Calculated properties

According to GGA-PBEsol, the (0 1 0) surface plane of triclinic Ti4Nb3Mo2 intermetallic (P-1, no. 2) has a work function Φ of 4.56 eV.

At the r²SCAN level, the (10-1) surface of Pt4B3 (C2/c) shows a work function Φ of 5.13 eV.

According to DFT-LDA, the (3 3 1) surface plane of cubic Ti2MoIr intermetallic (Fm-3m, no. 225) has a work function Φ of 4.34 eV.

According to r²SCAN, the (3 1 0) surface plane of tetragonal LiSi (lithium silicide) (I41/a, no. 88) has a work function Φ of 3.69 eV.